Calculated properties

Within HSE, PdTa₂ [P4/nmm, No. 129] (sheared by +2.25% between the [001] and [100] axes) is found to have a calculated electronic band gap of 0.00 eV.
Within GGA-PBEsol, Pb₆S₂Se₃Te [C2/m, No. 12] is found to have an E_form of -0.50 eV atom⁻¹.
AlNi₂V [Fm3̄m, No. 225] was studied in r²SCAN, where its electronic DOS in a window of about ±0.2 eV centered on the Fermi energy equals 0.821 states/eV per atom and its mean Fermi velocity ⟨v_F⟩ equals 2.497 10⁵ m/s.
Ag₂I₄Te [I4/m, No. 87] ((100) in-plane biaxial strain of +1.6%) was studied in r²SCAN+D3(BJ)-ATM, where its strain energy per atom equals 1.822 meV atom⁻¹ and its mean in-plane normal stress in the tension-positive convention equals 0.497 GPa.
Sn [P6̄2m, No. 189] was studied in HSE, where its electronic DOS in a window of about ±0.2 eV centered on the Fermi energy equals 0.521 states/eV per atom.
BaCuO₂ [Cmcm, No. 63] was studied in r²SCAN, where its crystal density equals 5.969 g cm⁻³, its ⟨d_NN⟩ equals 2.156 angstrom, its cell length a equals 5.884 angstrom, its unit-cell parameter b equals 9.267 angstrom, its lattice parameter c equals 4.752 angstrom and its ⟨d⟩ from the Cu site to its 4 NNs equals 1.960 angstrom.
Al₂Pd [Fm3̄m, No. 225] ((001) in-plane biaxial strain of +3.6%) was studied in GGA-PBEsol, where its lowest zone-center optical phonon frequency (negative if imaginary) equals 222.6 cm⁻¹.
In8N5P3 [P3m1] was studied in GGA-PBEsol, where its elastic stiffness c44 equals 32.34 GPa, its Poisson's ratio (Voigt–Reuss–Hill average) equals 0.327, its empirically estimated Vickers hardness equals 5.641 GPa, its polycrystalline longitudinal elastic wave velocity v_l equals 4.929 km s⁻¹, its aggregate shear-wave velocity V_S equals 2.497 km s⁻¹ and its Debye temperature from elastic constants equals 313.8 K.